Simulation summary

Ba2Au3Ga4Ge (space group P-4m2); r2SCAN; average QTAIM atomic volume of Ba: 25.5 Å^3; average QTAIM atomic volume of Au: 27.4 Å^3; average QTAIM atomic volume of Ga: 17.8 Å^3; average QTAIM atomic volume of Ge: 23.2 Å^3
Rh₃Sr₃P₂ (space group Pnma, no. 62); r2SCAN; average QTAIM atomic volume of Sr: 18.8 Å^3; average QTAIM atomic volume of Rh: 24.4 Å^3; average QTAIM atomic volume of P: 19.8 Å^3
Sr8Cr3N8 (space group C2/m); r2SCAN; average QTAIM atomic volume of Sr: 19.3 Å^3; average QTAIM atomic volume of Cr: 21.1 Å^3; average QTAIM atomic volume of N: 18.6 Å^3
Ni₂YGe (space group R3̄m, no. 166); r2SCAN; average QTAIM atomic volume of Y: 15.8 Å^3; average QTAIM atomic volume of Ni: 15.9 Å^3; average QTAIM atomic volume of Ge: 18.4 Å^3
Gd₄Po₃S₄ (space group C2/m, no. 12); r2SCAN+rVV10; average QTAIM atomic volume of Gd: 17.6 Å^3; average QTAIM atomic volume of Po: 44.6 Å^3; average QTAIM atomic volume of S: 28.7 Å^3
C₁₈H₂₄N₁₀O₁₂Zn (space group P1̄, no. 2); r2SCAN+rVV10; average QTAIM atomic volume of Zn: 8.8 Å^3; average QTAIM atomic volume of C: 8.7 Å^3; average QTAIM atomic volume of O: 16.2 Å^3; average QTAIM atomic volume of N: 12.9 Å^3; average QTAIM atomic volume of H: 3.4 Å^3
AlCo₂Sc (space group P4/mmm, no. 123); r2SCAN; average QTAIM atomic volume of Sc: 9.6 Å^3; average QTAIM atomic volume of Co: 17.7 Å^3; average QTAIM atomic volume of Al: 8.1 Å^3
FeN₄H₁₀S₂O₈ (space group P1̄, no. 2); r2SCAN+U+rVV10; average QTAIM atomic volume of Fe: 9.7 Å^3; average QTAIM atomic volume of N: 11.2 Å^3; average QTAIM atomic volume of H: 2.5 Å^3; average QTAIM atomic volume of S: 3.6 Å^3; average QTAIM atomic volume of O: 15.5 Å^3
RhPt₂S₆ (space group C2/m, no. 12); r2SCAN+rVV10; average QTAIM atomic volume of Pt: 15.6 Å^3; average QTAIM atomic volume of Rh: 13.8 Å^3; average QTAIM atomic volume of S: 20.9 Å^3
Zn₅Au₄Mn (space group P4/mmm, no. 123); r2SCAN; average QTAIM atomic volume of Mn: 13.0 Å^3; average QTAIM atomic volume of Au: 20.1 Å^3; average QTAIM atomic volume of Zn: 12.1 Å^3
NiNb2O6 (space group Pbcn); r2SCAN+U; average QTAIM atomic volume of Ni: 8.7 Å^3; average QTAIM atomic volume of Nb: 9.2 Å^3; average QTAIM atomic volume of O: 12.3 Å^3
SnNi₂Hf₂ (space group Cmmm, no. 65); r2SCAN; average QTAIM atomic volume of Hf: 14.6 Å^3; average QTAIM atomic volume of Ni: 15.4 Å^3; average QTAIM atomic volume of Sn: 25.8 Å^3
C10H18N2O7 (space group Pc); r2SCAN+rVV10; average QTAIM atomic volume of C: 6.6 Å^3; average QTAIM atomic volume of H: 4.6 Å^3; average QTAIM atomic volume of O: 16.5 Å^3; average QTAIM atomic volume of N: 8.2 Å^3
Sn₇CuTi₁₀ (space group P3̄1m, no. 162); r2SCAN; average QTAIM atomic volume of Ti: 12.4 Å^3; average QTAIM atomic volume of Cu: 17.2 Å^3; average QTAIM atomic volume of Sn: 27.0 Å^3
Ni2RhGa (space group P4/mmm); r2SCAN; average QTAIM atomic volume of Ni: 11.1 Å^3; average QTAIM atomic volume of Rh: 15.4 Å^3; average QTAIM atomic volume of Ga: 10.9 Å^3
Sn₄Rh₂La (space group Pnma, no. 62); r2SCAN; average QTAIM atomic volume of La: 21.8 Å^3; average QTAIM atomic volume of Rh: 21.3 Å^3; average QTAIM atomic volume of Sn: 22.0 Å^3